Computed values

According to PBE+D3(BJ), an isolated sheet of In2PBr (+1.2% biaxial strain in its plane) has an E_strain of 1.808 meV atom⁻¹ and an average in-plane stress (tensile positive) of 0.914 N/m.
At the PBE+D3(BJ) level, ordered In0.5Ga0.5S in P-6m2 (-3.6% uniaxial strain along [0001], other dimensions held) shows an E_strain of 4.852 meV atom⁻¹ and a uniaxial normal stress (compression negative) of -1.830 GPa.
At the rigid-ion Morse (force field) level, GeSi2O6 in C222 (+3% biaxial strain in the (001) plane) shows an E_strain of 10.59 meV atom⁻¹ and an average of the two in-plane principal stresses (tension taken as positive) of 3.765 GPa.
At the DFT-LDA level, FeMoPBi in P3m1 (+2.25% shear strain between [0001] and [1-100]) (remark: doubtful) shows an E_strain of 2.445 meV atom⁻¹ and a tangential stress of 2.184 GPa.
According to MACE-MPA-0 (machine-learned potential), In2GaP3 in P3m1 (+2.4% shear strain between [1-100] and [11-20]) has an E_strain of 1.499 meV atom⁻¹ and a tangential stress of 0.806 GPa.
At the vdW-DF2 level, PbSnSeTe in P4/mmm (-1% biaxial strain in the (001) plane) shows an E_strain of 2.175 meV atom⁻¹ and an average of the two in-plane principal stresses (tension taken as positive) of -1.002 GPa.
At the DFT (PBE) level, HfTiO4 in P2/c (+0.8% biaxial strain in the (001) plane) shows an E_strain of 1.441 meV atom⁻¹ and an average of the two in-plane principal stresses (tension taken as positive) of 2.516 GPa.
At the PET-OMat-S (machine-learned potential) level, GeSiO4 in C2 (+0.75% biaxial strain in the (001) plane) shows an E_strain of 0.415 meV atom⁻¹ and an average of the two in-plane principal stresses (tension taken as positive) of 0.523 GPa.
According to MACE-MPA-0 (machine-learned potential), Sc4Al3N7 in Immm (-2.4% biaxial strain in the (001) plane) has an E_strain of 19.23 meV atom⁻¹ and an average of the two in-plane principal stresses (tension taken as positive) of -12.93 GPa.
According to DFT (PBE), antifluorite Li2O (+3.6% biaxial strain in the (110) plane, other dimensions held) (remark: doubtful: it includes the strain energy of another functional's geometry) has an E_strain of 5.599 meV atom⁻¹.
According to PET-OMat-S (machine-learned potential), CoPt2Ni in P3m1 (+3% biaxial strain in the (0001) plane) has an E_strain of 26.07 meV atom⁻¹ and an average of the two in-plane principal stresses (tension taken as positive) of 9.447 GPa.
According to DFT (PBEsol), ordered Hf0.25Ti0.75O2 in P-4m2 (-0.5% biaxial strain in the (100) plane) has an E_strain of 0.678 meV atom⁻¹ and an average of the two in-plane principal stresses (tension taken as positive) of -1.637 GPa.
According to DFT (PBE), ordered GaAs0.25P0.25Sb0.5 in P-4m2 (+1.12% shear strain between [110] and [001]) has an E_strain of 0.420 meV atom⁻¹ and a tangential stress of 0.461 GPa.
At the DFT (PBE) level, Sn3SiGe2 in Imm2 (+2% biaxial strain in the (001) plane, other dimensions held) shows an E_strain of 7.580 meV atom⁻¹ and an average of the two in-plane principal stresses (tension taken as positive) of 1.976 GPa.
At the rev-vdW-DF2 level, WMo3Te8 in P-6m2 (+1.2% biaxial strain in the (0001) plane) shows an E_strain of 3.234 meV atom⁻¹ and an average of the two in-plane principal stresses (tension taken as positive) of 1.742 GPa.
At the PET-OMat-S (machine-learned potential) level, layered perovskite Sr2MoO4 (+6.75% shear strain between [001] and [100]) shows an E_strain of 11.75 meV atom⁻¹ and a tangential stress of 3.662 GPa.